Task: estimate the r²SCAN result for monoclinic HgTeS3 (Cc, No. 9).
Answer: calculated band-gap energy 1.59 eV